Within RPBE//rev-vdW-DF2, HCOOH adsorbed on the MeCp-precovered Ir(211) surface (1.6 MeCp/nm²) (simulation cell of 1.82 nm² in the surface plane) (remark: the same calculation in rev-vdW-DF2 missed its lab check on clean surfaces; the clean surface's cell may differ in width) is found to have a weakening of adsorption relative to the clean surface (positive if weaker) of 0.15 eV.
Within DFT-HSE06, W on Al's site in wurtzite AlN (P63mc) (charge 0, spin 3/2, about Cs symmetry, nucleus: Al with 4 N at 1.88 to 1.89 Å, 3.23 Å from the atom with the most spin) (remark: the ground state is unsure; the isotropic part lacks core polarization) is found to have a ²⁷Al isotropic hyperfine coupling constant of 14.4 MHz and a ²⁷Al dipolar hyperfine coupling b (A∥ = a_iso + 2b) of 1.09 MHz.
Within HSE06 ΔSCF on r2SCAN geometries, an In atom (with a share of the trapped electrons; neighbours O at 2.10, 2.17, 2.21 and 2.33 Å; nearest metal In at 2.90 Å; 1.83 Å from the defect) at an O vacancy with one H 2.5 Å away (charge -1; as H on metal; the missing O was bonded to 3 In and 1 Zn; the metals nearest to the vacant site are In at 1.6 Å, In at 1.8 Å, Zn at 2.7 Å, In at 2.7 Å and In at 3.3 Å) in amorphous phase of In-Ga-Zn-O with 5:1:3 cation stoichiometry (remark: not checked against measurements; a learned potential made the glass; metals trap two of the electrons, and in HSE06 such forms are almost never as stable as charge +1; without the cell's charged background, about 0.2 eV higher per unit of positive charge) is found to have an In 3d XPS binding energy shift vs. the mean over In atoms in the defect-free film of -0.30 eV.
Within HSE06//r2SCAN+rVV10, a-SiO2 with free OH groups (restructured, HF uptake of 4.1 molecules nm⁻²) (lateral cell area of 1.45 nm²) (remark: a rebuilt layer, which a real surface needn't reach; one patch of a glass that a learned potential made) is found to have a vacuum-level shift ΔE_vac from the unmodified surface, with the slab-interior potential as reference of -0.20 eV.
Within DFT-PBEsol, an individual Sb atom on an uncovered ZrN(100) substrate (unreacted on the surface) (remark: the same calculation in r2SCAN+rVV10 missed its lab check) is found to have an adatom binding energy Eb, free-atom reference (positive = bound) of 3.51 eV.
Within HSE06 on r2SCAN geometries, an O atom (bonded to 1 In and 2 Ga; 3.58 Å from the defect) at an O vacancy (charge +2; the missing O was bonded to 1 In and 2 Ga; nearest metals Ga at 1.8 Å, In at 1.9 Å, Ga at 2.9 Å, Ga at 3.2 Å and In at 3.7 Å) in amorphous In-Ga oxide (In:Ga = 1:1) (remark: such values missed their lab check; a learned potential made the glass) is found to have a C_Q(¹⁷O) of 4.43 MHz.
Au on Si's site in 3C-SiC (F-43m) (net spin 3 μB at charge 0 and 2 μB at charge -1) was studied in DFT-r2SCAN (remark: the spin is unsure; such values missed their lab check), where its PL band width W(0 K) for hole capture by the -1 state equals 0.29 eV.
Within optB88-vdW on rev-vdW-DF2 geometries, an ordered monolayer of the phosphonic acid C11H23O3P (R-PO(OH)2 → RPO3H* + H*, R = undec-10-enyl, H* on a surface anion) on bare rutile SnO2(110) (molecules packed at 3.11 per nm², 2 to a cell) (remark: this kind of calculation missed its lab check; sensitive to the slab's thickness; such changes were mostly too negative; a proton has passed between the heads, so the equation gives their average form) is found to have a work function shift ΔΦ on coating (vacuum-level step, excluding band bending) of -1.18 eV.
the aqueous cleavage of the Si-O bond of Si(OH)-O at a corner of the cube Si8O12, whose other corners bear H (a cluster model of SiO2) by acid hydrolysis with H3O⁺ (3 additional explicit water molecules, 1 M etchant, associative mechanism) was studied in ωB97M-V/SMD//B3LYP-D4 (remark: this method missed its lab check; probably too high, as the hydronium must stay beside the bond), where its largest free energy barrier at 25 °C measured from the reactants or any preceding minimum equals 98.2 kJ/mol, its lg(k/s⁻¹) per bond from Eyring theory at 25 °C and c(etchant) = 1 mol/L equals -4.4 and its base-10 logarithm of the second-order rate constant per bond in L/(mol·s) from the Eyring equation at 25 °C and infinite dilution equals -4.4.
a single Nb adatom at a close-packed step of Au(100) was studied in DFT-PBEsol (remark: the same calculation in r2SCAN+rVV10 missed its lab check on barriers; the adatom is metastable, as it's lower once it enters or rearranges the surface), where its activation energy for adatom hopping along the foot of the step equals 0.501 eV.
Within r2SCAN-D4//ωB97X-D3(BJ), the reactant complex of the gas-phase reaction Hf(CH3)2Cp2 + Si(OH)3(Si(OH)3) → Hf(Si(OH)3)(CH3)2Cp + Si(OH)3(cyclo[CHCHCHCHCH]) (singlet; second reactant: a molecular model of an oxygen vacancy, which is an Si-Si bond; surface modeled: silica) (remark: not checked against measurements) is found to have a 298 K enthalpy referenced to the isolated reactants of -27.0 kJ/mol.
Within PBEsol on r2SCAN geometries, dissolved Re in nickel disilicide (Fm-3m) (rich limits from the elemental reference phases or the onset of spontaneous vacancy formation, neglecting secondary compound phases) (remark: not checked against measurements) is found to have a Q_int (equilibrium, Ni-rich, from the most stable site) of 4.94 eV and a Q_int (equilibrium, Si-rich, from the most stable site) of 6.30 eV.
Within rev-vdW-DF2 on r2SCAN+rVV10 geometries, the reaction Te-O + NH3 → Te-NH2 + H-O of one molecule with one Te-O bond in amorphous TeO2 network (lowest-lying among such bonds considered) (remark: the same calculation in r2SCAN+rVV10 missed its lab check on reaction energies; a learned potential made the glass) is found to have a ΔrE relative to the infinitely separated molecule and glass, negative if exoergic of -0.26 eV.
CH3CHC* → CH2CHC* + H* on the Al-terminated Ni2Al3(10-11) surface was studied in harmonic transition-state theory on RPBE//rev-vdW-DF2, where its base-10 logarithm of the forward reaction rate constant in s⁻¹ at 200 °C equals 1.7, its base-10 logarithm of the forward reaction rate constant in s⁻¹ at 300 °C equals 3.7, its base-10 logarithm of the forward reaction rate constant in s⁻¹ at 400 °C equals 5.0 and its lg(k_rev/s⁻¹) at 300 °C, site-normalised, unit coverages equals 3.4.
wurtzite-structure AlN containing 8.33 at.% calcium and 8.33 at.% zirconium relative to total cations ((0001) film biaxially strained by +1%, one Al40Ca4Zr4N48 SQS, P reversal in 48 f.u., lowest path found, path unconstrained) was studied in HSE06 on r2SCAN+rVV10 geometries, where its calculated E_gap (at the transition state) equals 3.54 eV.
Within DFT-r2SCAN, an O atom (bonded to 3 Ga; 3.80 Å from the defect) at an O vacancy (charge 0; the missing O was bonded to 1 In and 3 Ga; nearest metals Ga at 1.5 Å, Ga at 2.0 Å, Ga at 2.4 Å, In at 2.5 Å and Ga at 3.2 Å) in amorphous phase of In-Ga-Zn-O with 1:4:1 cation stoichiometry (remark: such values missed their lab check; a learned potential made the glass) is found to have a C_Q(¹⁷O) of 4.40 MHz and an EFG tensor asymmetry of 0.83.
the gas-phase protolysis WOCl3F + HCl → WOCl4 + HF was studied in ωB97M-V//ωB97X-D3(BJ) (remark: this method missed its lab check on transition metals' reaction enthalpies), where its enthalpy of reaction at 298 K equals 27.1 kJ/mol, its ΔG_rxn (100 °C, 1 bar) equals 32.3 kJ/mol, its ΔG_rxn (200 °C, 1 bar) equals 33.7 kJ/mol, its ΔG_rxn (300 °C, 1 bar) equals 35.1 kJ/mol and its ΔG_rxn (400 °C, 1 bar) equals 36.5 kJ/mol.
An O atom (bonded to 4 Zn; 3.42 Å from the defect) at an O vacancy (charge +2; the missing O was bonded to 2 In and 2 Zn; nearest metals In at 2.3 Å, In at 2.6 Å, Zn at 2.7 Å, Zn at 3.0 Å and Zn at 3.1 Å) in amorphous phase of In-Ga-Zn-O with 2:1:3 cation stoichiometry was studied in DFT-r2SCAN (remark: such values missed their lab check; a learned potential made the glass), where its C_Q(¹⁷O) equals -2.29 MHz and its EFG tensor asymmetry equals 0.52.
I trapped at a vacancy of Ni in trinickel silicide (Pm-3m) (I with 11 Ni and 1 Si neighbors, one Si leaving its site to form the antisite Si_Ni) was studied in r2SCAN+rVV10 on rescaled r2SCAN geometries (remark: not checked against measurements; the lowest interstitial has a host atom off its site, which may take a high barrier to reach; the whole cell distorts with the interstitial, so it may depend much on the cell's size; the small cell strains the interstitial, raising its energy), where its ZPE-uncorrected E_bind(I_i–vacancy) with attraction taken as positive equals 4.60 eV and its Eb(I–vacancy) for interstitial I (positive = bound, incl. r²SCAN ZPE) equals 4.60 eV.
the surface step MoBr4* + SiCl3* → MoBr3* + SiBrCl3* at Si-terminated MoSi2(10-11) in its hexagonal phase was studied in rev-vdW-DF2 (remark: the surface itself rearranges), where its breaking Mo-Br bond distance at the TS equals 2.59 angstrom, its TS Br···Si distance (bond formation) equals 2.55 angstrom, its ν‡ (magnitude of the imaginary frequency, fixed slab) equals 62 cm-1, its q_Bader(ads) at the TS equals -1.03 e and its ΔZPE‡ (forward) equals -0.02 eV.
thermal ALD of CuAl on Al/Cu-terminated η2-CuAl(001) (axes b < c < a) from [CuCl]3, then AlCl3, then H2 (doses: 10 Pa for 2 s then 100 Pa for 10 s then 100 Pa for 10 s, with 5 s purges) was studied in a mean-field microkinetic model on rev-vdW-DF2 (worse than guessing on published processes) (remark: this model missed its lab check; growth may be false or begin too cold, as the functionals may put it too far downhill; growth from the precursor alone may be false; saturation is unsure, as dense layers rebuild the surface; self-limited growth, off the film's composition), where its net Al gain per ALD cycle at a substrate temperature of 200 °C equals 0.00 atoms/nm², its net Cu gain per ALD cycle at a substrate temperature of 200 °C equals 0.93 atoms/nm², its net Al gain per ALD cycle at a substrate temperature of 300 °C equals 0.00 atoms/nm², its net Cu gain per ALD cycle at a substrate temperature of 300 °C equals 2.5 atoms/nm², its net Al gain per ALD cycle at a substrate temperature of 400 °C equals 0.00 atoms/nm² and its net Cu gain per ALD cycle at a substrate temperature of 400 °C equals 6.3 atoms/nm².
Ti30Si45O25 with an amorphous structure (melt-quenched, frozen ions) was studied in r2SCAN + Kubo-Greenwood on PBEsol geometries (remark: this method missed its lab check on glasses; glasses richer in Si come out far too low; its elements have begun to separate, so it may depend on the cell's size; a learned potential made the glass), where its electrical resistivity in the T → 0 limit equals 268 uOhm cm.
An O atom (bonded to 2 Ga and 2 Zn; to 2 Ga and 1 Zn without the defect; 3.19 Å from the defect) at interstitial H (charge +1; as a hydroxyl; nearest metals Ga at 2.4 Å, Ga at 2.5 Å, Zn at 2.6 Å, Zn at 2.7 Å and Ga at 2.9 Å) in amorphous In-Ga-Zn oxide (In:Ga:Zn = 1:3:6) was studied in DFT-r2SCAN (remark: such values missed their lab check; a learned potential made the glass), where its C_Q(¹⁷O) equals -3.20 MHz and its EFG tensor asymmetry equals 0.76.
the reaction Al(CH3)* → Al* + CH3* on Al-terminated Al3Ti(110) precovered with 5.7 Al(CH3) per nm² (simulation cell of 1.4 nm² in the surface plane) was studied in harmonic transition-state theory on r2SCAN+rVV10//rev-vdW-DF2 (remark: the same calculation in rev-vdW-DF2 missed its lab check on clean surfaces' barriers; the layer rearranges into a lower form than its reference; the layer has a lower arrangement that the search missed; the barrier may be too high, as the path starts above the reactants' lowest state; the saddle has no imaginary mode on a rigid slab; the search may have missed a lower arrangement of the layer), where its lg(k_rev/s⁻¹) at 300 °C, site-normalised, unit coverages equals 5.5.
Within DFT-r2SCAN, an In atom (bonded to 6 O; 3.85 Å from the defect) at an O vacancy with one H 3.6 Å away (charge -1; as H on metal; the missing O was bonded to 3 In and 1 Ga; the metals nearest to the vacant site are Zn at 1.5 Å, Ga at 1.6 Å, In at 2.5 Å, Zn at 2.8 Å and Zn at 3.5 Å) in amorphous phase of In-Ga-Zn-O with 3:1:2 cation stoichiometry (remark: such values missed their lab check, which had only other elements; a learned potential made the glass; it may ionize in a larger cell; metals trap two of the electrons, and in HSE06 such forms are almost never as stable as charge +1) is found to have a ¹¹⁵In quadrupole coupling C_Q (eQV_zz/h) of -249 MHz and an EFG tensor asymmetry of 0.51.
Within B2GP-PLYP-D3(BJ)//ωB97X-D3(BJ), the gas-phase dissociative electron attachment e⁻ + BMe2(NiPr2) → BMe(NiPr2) + CH3⁻ (remark: not checked against measurements) is found to have a 0 K thermochemical threshold energy of 4.17 eV.
the surface reaction ZrF4* + AlCl2* → AlCl2F* + ZrF3* on Al-terminated D0_23-ZrAl3(110) was studied in r2SCAN+rVV10//rev-vdW-DF2 (remark: this method puts whole depositions too far uphill), where its ΔE_rxn (species adsorbed separately) equals 0.44 eV.
the aqueous conversion of [Ga(C4H13N3)(H2O)3]³⁺ (octahedral, singlet, ligand bound by 3 amine N) to [Ga(C4H14N3)(OH)(H2O)3]³⁺ (octahedral, singlet, ligand bound by 2 amine N, protonated at amine N) (balanced by liquid water; ligand, in any protonation state: diethylenetriamine) was studied in ωB97M-V/SMD//B3LYP-D4 with no outer waters (remark: not checked against measurements), where its ΔG⦵ at 25 °C equals 2.3 kJ/mol.
A surface Ge atom (bonded to 3 Ge, and to N of the adsorbate; 0.6 Å below the adsorbate-free surface's top heavy atom; one of 2 alike) beside intact adsorbed HfCp(NMe2)3 on bare Ge(100) in the p(2×2) buckled-dimer reconstruction (adsorption density 0.78 nm⁻²) was studied in HSE06 ΔSCF on r2SCAN+rVV10 geometries (remark: its lab check passed, but had no case like this; partly dissociated, with a bond stretched by over 18%; a 3p hole stands in for the 3d one), where its EB(Ge 3d5/2) (adsorbate-free surface E_vac = 0, calibrated to one experimental line) equals 34.17 eV and its Ge 3d5/2 binding energy shift relative to the substrate peak equals 0.35 eV.
atomic N adsorbed on hydroxylated α-Al2O3(0001), with 5.1 terminal OH and 5.1 bridging OH per nm² (0.73/nm² coverage) was studied in RPBE-D3//r2SCAN+rVV10 (remark: not checked against measurements; at best metastable, as a reacted form is lower in r2SCAN+rVV10), where its E_ads (negative for stable adsorption) equals -0.11 eV and its adsorption energy relative to ½ N2 equals 4.95 eV.
Cd on Si's site at the 90° Shockley partial in elemental silicon (Fd-3m) (Burgers vector 1/6⟨112⟩, line along ⟨110⟩, glide plane (111), core structure: glide set, with the single-period reconstruction, one defect per 15.4 Å of line) was studied in HSE06 on r2SCAN geometries (remark: the same calculation in r2SCAN missed its lab check), where its defect–dislocation interaction energy, attraction counted as positive, Fermi energy 0.1 eV above the valence band edge equals 1.35 eV and its defect–dislocation interaction energy, attraction counted as positive, Fermi energy 0.98 eV above the valence band edge equals 1.00 eV.
The band of the bend of CH bonded to two C and two Mo (mixed with the C-C stretch of CH bonded to two C and two Mo; the 6th highest in wavenumber of 7 such; 4 modes per cell) at the reacting site before the step C5H5* → C5H4* + H* (earlier: Cp is adsorbed alone) on bare molybdenum (110) substrate (lateral cell size 1.1 nm²) was studied in DFT-PBEsol (remark: not checked against measurements), where its out-of-plane IR intensity per cell equals 1.1 km/mol.